First-principles data

PET-MAD-S 1.6 (machine-learned potential) predicts that cubic BaTiO3 (space group Pm-3m) (+4.5% shear strain between [001] and [110]) has an E$_{strain}$ of 10.23 meV atom⁻¹ and a shearing stress of 5.691 GPa. EAM (force field) predicts that Fe2CoPt2Ni3 (space group Pmmm) (-1.5% uniaxial strain along [100]) has an E$_{strain}$ of 0.476 meV atom⁻¹ and a uniaxial normal stress (compression negative) of -0.807 GPa. MACE-MPA-0 (machine-learned potential) gives rhombohedral Ag$_{4}$Sn$_{3}$Se$_{8}$ (space group R$\bar{3}$m, no. 166) (-2.4% biaxial (11$\bar{2}$0) strain at constant perpendicular cell length) an E$_{strain}$ of 8.631 meV atom⁻¹ and an average in-plane stress (σ$_{xx}$ + σ$_{yy}$)/2 (tensile > 0) of -3.054 GPa. PET-OMat-S (machine-learned potential) gives orthorhombic Pd$_{3}$Au$_{2}$Al (space group Cmmm, no. 65) (-3% (001) biaxial strain) an E$_{strain}$ of 7.097 meV atom⁻¹ and an average in-plane stress (σ$_{xx}$ + σ$_{yy}$)/2 (tensile > 0) of -2.656 GPa.